Simulation summary

Within PBEsol + transition-state theory with r2SCAN vibrations, V(Si) in CoSi (P2₁3) (remark: the same calculation in r2SCAN missed its lab check on diffusion in compounds; the vibrations' electronic state is unsure) is found to have a lg D of the migrating defect, D in cm² s⁻¹, 300 °C of -10.2. Si vacancy in NbSi2 (P6222) was studied in RPBE + transition-state theory with r2SCAN vibrations (remark: the same calculation in r2SCAN missed its lab check on diffusion in compounds), where its log10 D_defect (cm²/s) at 300 °C, in-plane (⊥ c) equals -6.7. Within RPBE + transition-state theory with r2SCAN vibrations, the Co vacancy on Si-terminated fluorite CoSi2(111) (ideal cut, lowest-energy termination) (remark: the same calculation in r2SCAN missed its lab check on pure metals' adatoms; the vibrations may not be converged with the k-points; the saddle point is unconfirmed; the vibrations' electronic state is unsure; this ideal face wouldn't be stable in equilibrium) is found to have a log10 D of the defect itself, not weighted by its concentration, in cm²/s at 300 °C of -13.3. the Rh-site vacancy at the Si-terminated surface of the MnP-type RhSi(011) slab (ideal cut, lowest-energy termination) was studied in RPBE + transition-state theory with r2SCAN vibrations (remark: the same calculation in r2SCAN missed its lab check on pure metals' adatoms; a lower path may exist), where its log10 of the in-plane defect diffusivity perpendicular to [100] in cm²/s at 300 °C equals -17.4, its log10 of the surface mass-transport diffusivity δD (cm³/s) at 100 °C across [100], stoichiometric crystal equals -51.5, its log10 of the surface mass-transport diffusivity δD (cm³/s) at 300 °C across [100], stoichiometric crystal equals -36.3 and its log10 of the surface mass-transport diffusivity δD (cm³/s) at 400 °C across [100], stoichiometric crystal equals -32.1. Ni–Al vacancy pair in Ni₅Al₃ (Cmmm) (with the a axis shorter than b) was studied in RPBE + transition-state theory with r2SCAN vibrations (remark: the same calculation in r2SCAN missed its lab check on diffusion in compounds; a lower path may exist), where its log10 Dd ∥ c (defect diffusivity in cm²/s, T = 300 °C) equals -11.1. Within RPBE + transition-state theory with r2SCAN vibrations, V(Al) in Al₃Hf (I4/mmm) (D022 structure) (remark: the same calculation in r2SCAN missed its lab check on diffusion in compounds) is found to have a log10 Dd ∥ c (defect diffusivity in cm²/s, T = 300 °C) of -10.6. Zrᵢ in Zr₄Al₃ (P6/mmm) was studied in PBEsol + transition-state theory with r2SCAN vibrations (remark: the same calculation in r2SCAN missed its lab check on diffusion in compounds; its lowest form is Zr on Al's site plus Al interstitial; a lower path may exist), where its log10 Dd ∥ c (defect diffusivity in cm²/s, T = 300 °C) equals -8.5. the Si adatom on Ni/Si-terminated fluorite NiSi2(110) (ideal cut) was studied in PBEsol + transition-state theory with r2SCAN vibrations (remark: the same calculation in r2SCAN missed its lab check on pure metals' adatoms; this ideal face wouldn't be stable in equilibrium), where its log10 of the in-plane defect diffusivity perpendicular to [1̄10] in cm²/s at 300 °C equals -8.5. Within r2SCAN + transition-state theory with r2SCAN vibrations, V(Si) in RuSi (Pm3̄m) (remark: this method missed its lab check on diffusion in compounds) is found to have a lg D of the migrating defect, D in cm² s⁻¹, 300 °C of -18.4. Within RPBE + transition-state theory with r2SCAN vibrations, the Si adatom on Si-terminated MnP-type NiSi(011) (ideal cut, lowest-energy termination) (remark: the same calculation in r2SCAN missed its lab check on pure metals' adatoms) is found to have a log10 of the in-plane defect diffusivity perpendicular to [100] in cm²/s at 300 °C of -4.8, a log10 of the surface mass-transport diffusivity δD (cm³/s) at 100 °C across [100], stoichiometric crystal of -15.5, a log10 of the surface mass-transport diffusivity δD (cm³/s) at 300 °C across [100], stoichiometric crystal of -13.5 and a log10 of the surface mass-transport diffusivity δD (cm³/s) at 400 °C across [100], stoichiometric crystal of -12.9. Within RPBE + transition-state theory with r2SCAN vibrations, the Si atom adsorbed on the mixed Si–Ti termination of FeB-type TiSi(010) (ideal cut) (remark: the same calculation in r2SCAN missed its lab check on pure metals' adatoms; this ideal face wouldn't be stable in equilibrium) is found to have a lg D_defect (D in cm²/s, 300 °C, along [001]) of -16.0. Within RPBE + transition-state theory with r2SCAN vibrations, the Mo vacancy on Al/Mo-terminated A15 Mo3Al(100) (ideal cut, lowest-energy termination) (remark: the same calculation in r2SCAN missed its lab check on pure metals' adatoms; a lower path may exist; this ideal face wouldn't be stable in equilibrium) is found to have a log₁₀ D for surface migration of the defect along the slower of two orthogonal directions at 300 °C (D in cm²/s) of -24.8, a base-10 logarithm of the surface mass diffusivity δD in cm³/s for the stoichiometric crystal at 100 °C, along the slower of two orthogonal in-plane directions of -58.1, a base-10 logarithm of the surface mass diffusivity δD in cm³/s for the stoichiometric crystal at 300 °C, along the slower of two orthogonal in-plane directions of -40.9 and a base-10 logarithm of the surface mass diffusivity δD in cm³/s for the stoichiometric crystal at 400 °C, along the slower of two orthogonal in-plane directions of -36.1. the Cu vacancy on fcc Cu(210) (ideal cut) was studied in RPBE + transition-state theory with r2SCAN vibrations (remark: the same calculation in r2SCAN missed its lab check on pure metals' adatoms; this ideal face wouldn't be stable in equilibrium), where its log10 of the in-plane defect diffusivity perpendicular to [001] in cm²/s at 300 °C equals -7.1. V(Si) in ZrSi₂ (Cmcm) was studied in PBEsol + transition-state theory with r2SCAN vibrations (remark: the same calculation in r2SCAN missed its lab check on diffusion in compounds), where its log10 Dd ∥ c (defect diffusivity in cm²/s, T = 300 °C) equals -5.9. Al–V vacancy pair in Al₃V (I4/mmm) (D022 structure) was studied in RPBE + transition-state theory with r2SCAN vibrations (remark: the same calculation in r2SCAN missed its lab check on diffusion in compounds; a lower path may exist; uses lower magnetic states in which it wasn't relaxed), where its log10 D_defect (cm²/s) at 300 °C, in-plane (⊥ c) equals -17.9. Within PBEsol + transition-state theory with r2SCAN vibrations, a vacant Al site on the Al–Cu-terminated (001) surface of the C2/m phase of CuAl (ideal cut, lowest-energy termination, cell with β = 125°) (remark: the same calculation in r2SCAN missed its lab check on pure metals' adatoms; its lowest form is Cu vacancy plus Cu on Al's site; a lower path may exist; an unusually large prefactor, for which the harmonic approximation is untested) is found to have a log10 of the in-plane defect diffusivity perpendicular to [01̄0] in cm²/s at 300 °C of -13.9, a log10 of the surface mass-transport diffusivity δD (cm³/s) at 100 °C across [01̄0], stoichiometric crystal of -41.5, a log10 of the surface mass-transport diffusivity δD (cm³/s) at 300 °C across [01̄0], stoichiometric crystal of -29.2 and a log10 of the surface mass-transport diffusivity δD (cm³/s) at 400 °C across [01̄0], stoichiometric crystal of -25.8. the Si adatom on the C40-type TaSi₂(101̄1) surface terminated by Si atoms (top atoms shifted to the lowest form found in the cut's own cell) was studied in PBEsol + transition-state theory with r2SCAN vibrations (remark: the same calculation in r2SCAN missed its lab check on pure metals' adatoms), where its log10 of the in-plane defect diffusivity perpendicular to [010] in cm²/s at 300 °C equals -8.3. a single yttrium adatom on the yttrium-terminated (010) face of CrB-structured YSi (ideal cut, lowest-energy termination) was studied in PBEsol + transition-state theory with r2SCAN vibrations (remark: the same calculation in r2SCAN missed its lab check on pure metals' adatoms; this ideal face wouldn't be stable in equilibrium), where its lg D_defect (D in cm²/s, 300 °C, along [001]) equals -7.1, its decimal logarithm of the thickness-weighted surface mass diffusivity δD in cm³/s at 100 °C, [001] direction, in the stoichiometric crystal equals -52.1, its decimal logarithm of the thickness-weighted surface mass diffusivity δD in cm³/s at 300 °C, [001] direction, in the stoichiometric crystal equals -37.1 and its decimal logarithm of the thickness-weighted surface mass diffusivity δD in cm³/s at 400 °C, [001] direction, in the stoichiometric crystal equals -33.0. Within PBEsol + transition-state theory with r2SCAN vibrations, Ru–Al vacancy pair in Ru₂Al₃ (I4/mmm) (remark: the same calculation in r2SCAN missed its lab check on diffusion in compounds; a lower path may exist; uses lower magnetic states in which it wasn't relaxed) is found to have a log10 Dd ∥ c (defect diffusivity in cm²/s, T = 300 °C) of -22.0. Within RPBE + transition-state theory with r2SCAN vibrations, silicon-on-lutetium-site plus lutetium monovacancy pair in LuSi (Cmcm) (remark: the same calculation in r2SCAN missed its lab check on diffusion in compounds; its lowest form is 2 × Lu vacancy plus Si interstitial; a lower path may exist) is found to have a log10 Dd ∥ c (defect diffusivity in cm²/s, T = 300 °C) of -15.8. Within PBEsol + transition-state theory with r2SCAN vibrations, the Ca adatom on the Ca-terminated C15 Al₂Ca(311) surface (ideal cut, lowest-energy termination) (remark: the same calculation in r2SCAN missed its lab check on pure metals' adatoms; this ideal face wouldn't be stable in equilibrium) is found to have a lg D_defect (D in cm²/s, 300 °C, along [01̄1]) of -9.8. the Al vacancy on the Al/Ni-terminated (211) surface of CsCl-type NiAl (ideal cut) was studied in RPBE + transition-state theory with r2SCAN vibrations (remark: the same calculation in r2SCAN missed its lab check on pure metals' adatoms), where its lg D_defect (D in cm²/s, 300 °C, along [011̄]) equals -12.3, its decimal logarithm of the thickness-weighted surface mass diffusivity δD in cm³/s at 100 °C, [011̄] direction, in the stoichiometric crystal equals -33.2, its decimal logarithm of the thickness-weighted surface mass diffusivity δD in cm³/s at 300 °C, [011̄] direction, in the stoichiometric crystal equals -25.0 and its decimal logarithm of the thickness-weighted surface mass diffusivity δD in cm³/s at 400 °C, [011̄] direction, in the stoichiometric crystal equals -22.7. Within PBEsol + transition-state theory with r2SCAN vibrations, interstitial Hf in Hf2Si (I4/mcm) (remark: the same calculation in r2SCAN missed its lab check on diffusion in compounds; a lower path may exist) is found to have a log10 D_defect (cm²/s) at 300 °C, in-plane (⊥ c) of -4.2. Within RPBE + transition-state theory with r2SCAN vibrations, the Ca adatom on Ca-terminated CrB-type CaSi(010) (ideal cut, lowest-energy termination) (remark: the same calculation in r2SCAN missed its lab check on pure metals' adatoms; uses lower magnetic states in which it wasn't relaxed) is found to have a lg D_defect (D in cm²/s, 300 °C, along [001]) of -5.7, a decimal logarithm of the thickness-weighted surface mass diffusivity δD in cm³/s at 100 °C, [001] direction, in the stoichiometric crystal of -34.0, a decimal logarithm of the thickness-weighted surface mass diffusivity δD in cm³/s at 300 °C, [001] direction, in the stoichiometric crystal of -25.4 and a decimal logarithm of the thickness-weighted surface mass diffusivity δD in cm³/s at 400 °C, [001] direction, in the stoichiometric crystal of -23.0. the Os vacancy on the Os/Si-terminated (110) surface of CsCl-type OsSi (ideal cut) was studied in r2SCAN + transition-state theory with r2SCAN vibrations (remark: this method missed its lab check on pure metals' adatoms; uses lower magnetic states in which it wasn't relaxed; this ideal face wouldn't be stable in equilibrium), where its lg D_defect (D in cm²/s, 300 °C, along [001]) equals -21.5. the Al vacancy on Al/Li-terminated L12 Al3Li(111) (top atoms shifted to the lowest form found in the cut's own cell) was studied in RPBE + transition-state theory with r2SCAN vibrations (remark: the same calculation in r2SCAN missed its lab check on pure metals' adatoms; its lowest form is Al vacancy plus Li on Al's site plus Al on Li's site; a lower form of the defect may exist; this form of the face wouldn't be stable in equilibrium), where its log10 of the in-plane defect diffusivity perpendicular to [101̄] in cm²/s at 300 °C equals -7.0, its log10 of the surface mass-transport diffusivity δD (cm³/s) at 100 °C across [101̄], stoichiometric crystal equals -21.9, its log10 of the surface mass-transport diffusivity δD (cm³/s) at 300 °C across [101̄], stoichiometric crystal equals -17.7 and its log10 of the surface mass-transport diffusivity δD (cm³/s) at 400 °C across [101̄], stoichiometric crystal equals -16.5. Molybdenum-on-aluminum-site plus aluminum monovacancy pair in Al₈Mo₃ (C2/m) (cell with β = 101°) was studied in PBEsol + transition-state theory with r2SCAN vibrations (remark: the same calculation in r2SCAN missed its lab check on diffusion in compounds; a lower path may exist), where its log10 of the defect diffusion coefficient along the a axis in cm²/s at 300 °C equals -20.0. Within r2SCAN + transition-state theory with r2SCAN vibrations, V(Si) in Ti₅Si₃ (P6₃/mcm) (remark: this method missed its lab check on diffusion in compounds; a lower path may exist; uses lower magnetic states in which it wasn't relaxed) is found to have a log10 D_defect (cm²/s) at 300 °C, in-plane (⊥ c) of -36.6. Siᵢ in Pd₂Si (P6̄2m) was studied in r2SCAN + transition-state theory with r2SCAN vibrations (remark: this method missed its lab check on diffusion in compounds; the barrier is too low for transition-state theory; the vibrations may not be converged with the k-points; the crystal distorts easily, so it may depend on the cell; may be far off, as the crystal is nearly unstable), where its log10 Dd ∥ c (defect diffusivity in cm²/s, T = 300 °C) equals -3.6. Siᵢ in IrSi (Pnma) was studied in PBEsol + transition-state theory with r2SCAN vibrations (remark: the same calculation in r2SCAN missed its lab check on diffusion in compounds; the perfect crystal would probably distort at 0 K; the crystal distorts easily, so it may depend on the cell), where its log10 Dd ∥ c (defect diffusivity in cm²/s, T = 300 °C) equals -6.7. Within RPBE + transition-state theory with r2SCAN vibrations, tungsten-on-silicon-site plus silicon monovacancy pair in W₅Si₃ (I4/mcm) (remark: the same calculation in r2SCAN missed its lab check on diffusion in compounds; a lower path may exist) is found to have a log10 Dd ∥ c (defect diffusivity in cm²/s, T = 300 °C) of -30.8. the Ni vacancy on Al/Ni-terminated D513 Ni2Al3(11-20) (ideal cut) was studied in RPBE + transition-state theory with r2SCAN vibrations (remark: the same calculation in r2SCAN missed its lab check on pure metals' adatoms; a lower path may exist; this ideal face wouldn't be stable in equilibrium), where its lg D_defect (D in cm²/s, 300 °C, along [001]) equals -16.3, its decimal logarithm of the thickness-weighted surface mass diffusivity δD in cm³/s at 100 °C, [001] direction, in the stoichiometric crystal equals -36.2, its decimal logarithm of the thickness-weighted surface mass diffusivity δD in cm³/s at 300 °C, [001] direction, in the stoichiometric crystal equals -26.7 and its decimal logarithm of the thickness-weighted surface mass diffusivity δD in cm³/s at 400 °C, [001] direction, in the stoichiometric crystal equals -24.0.